{"formula": "HgTe", "sg": "P3221", "case": "Mo substituting for Hg, 1 in 12", "xc": "r²SCAN", "unit-cell edge length a [Å]": 4.502, "c-axis lattice parameter [Å]": 10.69, "average distance from the impurity site to the 2 nearest atoms [Å]": 2.793, "lattice volume change on a per-atom basis [%]": -2.736}
{"formula": "Ni3ZnC", "sg": "Pm-3m", "case": "Ga substituting for Zn, 1 in 8", "xc": "r²SCAN", "unit-cell edge length a [Å]": 3.734, "average distance from the impurity site to the 12 nearest atoms [Å]": 2.587, "lattice volume change on a per-atom basis [%]": 0.181}